[ωB97M-V//ωB97X-D3(BJ)] gaseous MoF3Cl3, name: trichlorotrifluoromolybdenum: Cl 3p share of the orbital emptied by vertical ionization = 99 %, root-mean-square radius of the orbital emptied by vertical ionization = 2.1 Å
[r2SCAN + Boltzmann transport with a constant mean free path] cubic CdSr (Pm3̄m, no. 221), relaxed using the r2SCAN functional (remark: this method missed its lab check; the bands' parts of the mean Hall coefficient nearly cancel, so unequal scattering could change even its sign): apparent carrier density from the size of the mean Hall coefficient at 295 K = 8.55 ×10²² cm⁻³, Hall mobility at 295 K per nm of mean free path = 0.527 cm²/(V s)
[LAK on r2SCAN geometries] amorphous InGaZnO₄ with a low mass density of 4.75 g cm⁻³, O atom (bonded to 1 In and 3 Zn; 3.28 Å from the defect) at interstitial H (charge +1; as a hydroxyl; nearest metals In at 2.6 Å, In at 2.6 Å, Ga at 2.8 Å, Zn at 3.4 Å and In at 3.5 Å) (remark: such values missed their lab check; a learned potential made the glass): quadrupole coupling C_Q of ¹⁷O = 1.76 MHz
[HSE06 (partly with r2SCAN force constants) + T-matrix and Boltzmann transport] sapphire (Al₂O₃), Li_Al defect, charge state -2, free-carrier scattering neglected, defect concentration 1 × 10²⁰ cm⁻³, directionally averaged (remark: the same calculation in r2SCAN missed its lab check on dopants that give free carriers; the defect's scattering is probably a little low): lattice thermal conductivity at 300 K (free paths limited by boundaries to 20 nm) = 11.5 W/(m K), lattice thermal conductivity at 300 K (free paths limited by boundaries to 100 nm) = 18.9 W/(m K), lattice thermal conductivity at 300 K (free paths limited by boundaries to 1000 nm) = 28.1 W/(m K)
[HSE06 on r2SCAN+rVV10 geometries] parallel bilayer of MgCl2 on H-MoTe2 in AbA CaB stacking, site letters run upward, cations lowercase and anions uppercase, layers constrained to equal in-plane lattice constants (remark: not checked against measurements): valence band maximum relative to the vacuum above (at K) = -5.096 eV, share of the valence band maximum on layer 1 from the bottom = 100 %, share of the valence band maximum on layer 2 from the bottom = 0.00 %, conduction band minimum relative to the vacuum above (at K) = -3.653 eV, share of the conduction band minimum on layer 1 from the bottom = 100 %, share of the conduction band minimum on layer 2 from the bottom = 0.00 %
[r2SCAN on r2SCAN+rVV10 geometries] freestanding HfO₂ membrane with (101) faces and 6 cation layers, derived from the tetragonal P42/nmc polymorph, bare slab with 1 Mg replacing surface-layer Hf and 1 oxygen vacancy per 45 Å² in-plane cell, indices in the 3.6 × 3.6 × 5.2 Å basis (remark: not checked against measurements; includes the doped film's leaving its phase): solution energy (taking up rock-salt MgO and giving off monoclinic HfO2) = -1.1 eV per Mg, change on doping in the vacuum-level step (face near the dopants minus far face) = 2.03 eV
[rev-vdW-DF2] CF3CHO adsorbed on Rh(111): zero-point energy change on adsorption = 0.03 eV, net Bader charge on the adsorbate = -0.59 e, work function change on adsorption (one adsorbate per 1.01 nm²) = 0.23 eV, highest harmonic wavenumber of the adsorbate = 2905 cm-1
[rev-vdW-DF2] hydrogen-terminated Si(001) 2×1 surface, band of the scissor of SiH2 bonded to two Si (2 modes per cell) at the reacting site before the step H* + H* → H2(g) (with one atom from each of two neighbouring top atoms that aren't dimerised (SiH-H and SiH-H); each site atom also has an outer H), cell covering 2.4 square nanometres (remark: not checked against measurements): infrared intensity (per cell, field normal to the surface) = 24 km/mol
[HSE06 on r2SCAN+rVV10 geometries] Y-doped, O-deficient Pca2_1 ZrO₂ with Y on 6.25% of cation sites and O vacancies on 1.56% (charge-compensating) plus 1.56% (uncompensated) of the O sites, stress-free boundary conditions, one quasirandom Zr₃₀Y₂O₆₂ simulation cell, whole-cell polarization switching that swaps polar and spacer layers (remark: not checked against measurements): switching barrier = 30.2 meV per formula unit
[vdW-DF2] HCHO/(2×2)-O/Ir(111) with a quarter monolayer of fcc-site O, adsorbed without dissociation, 0.98/nm² (remark: not checked against measurements; at best metastable, as a reacted form is lower in r2SCAN+rVV10): adsorption energy (negative if bound) = -0.20 eV
[r2SCAN+rVV10] low-cristobalite SiO₂ (101) facet terminated by single silanols at 4.9/nm², C atom (in C3H7Cl3MoO; bonded to H, O and 2 C) of the adsorbed product of the step O-MoCl4* + iPrOH → O-MoCl3(OiPr)* + HCl (earlier: MoCl5 binds at O-H and loses Cl as HCl), surface concentration Γ = 0.61 nm⁻² (remark: the product may have lower forms): bond length C-H = 1.10 Å, bond length C-O = 1.43 Å, shortest bond length C-C = 1.51 Å, longest bond length C-C = 1.52 Å, height above the adsorbate-free surface's top heavy atom = 2.7 Å
[r2SCAN+rVV10] Hf₀.₅Zr₀.₅O₂:Mg (Pca2₁, 3.12% cation-site substitution, 1.56% of O sites vacant for charge balance), -2% biaxially strained (111) film, disorder represented by a single Zr₁₆Hf₁₅MgO₆₃ SQS, concerted polarization flip along the tetragonal pathway (remark: the tetragonal structure is distorted): volume per cation site (at the transition state) = 33.16 Å³, calculated band gap (at the transition state) = 4.43 eV
[r2SCAN-D4//ωB97X-D3(BJ)] the gas-phase ion-pair formation e⁻ + GeH2Br → GeH2⁺ (as loosely held pieces) + Br⁻ + e⁻ (remark: not checked against measurements): thermochemical threshold energy at 0 K = 8.31 eV
[PBEsol ΔSCF on r2SCAN+rVV10 geometries] a-HfO₂ functionalized with OH at 6.7 groups/nm², Cl atom (bonded to Zr, and to Hf of the surface; Cl-Zr 2.66 Å, Cl-surface Hf 2.68 Å) of intact adsorbed ZrCl4, surface concentration Γ = 0.84 nm⁻² (remark: not checked against measurements; one small patch, and a learned potential made the glass; a bond of the surface opens): core-level Cl 2p3/2 binding-energy shift (relative to Cl bonded to Zr in gaseous ZrCl4) = -2.96 eV
[r2SCAN with HSE06 band edges] monoclinic ordered Ga₀.₁₂₅Al₀.₈₇₅N (Cm, no. 8), Ru_Ga defect, ordered phase of the alloy, optimal growth conditions for incorporation, chemical potentials of -0.79 eV (Ru) and -0.27 eV (Ga) relative to their elemental references (remark: an unsure finite-size correction; not checked against measurements): formation energy with Fermi level at valence band top (charge +3) = 1.27 eV, formation energy with Fermi level at valence band top (charge -3) = 18.86 eV
[rev-vdW-DF2] CH₃N(C)CH₂CN(CH₂)CH₃_ads on nickel (111) (remark: this method missed its lab check): formation energy (against CH4(g), NH3(g) and H2(g)) = 6.27 eV